Computed values

band alignment (HSE06, as a correction to r2SCAN+rVV10) run on Tb6IrI10 in P-1, (001) surface (remark: 4f levels left out) finished: limiting barrier from silicon by HSE06 = -1.18 eV, barrier for holes from silicon by HSE06 at the most stable face = -1.18 eV, barrier for electrons from silicon by HSE06 at the most stable face = 0.50 eV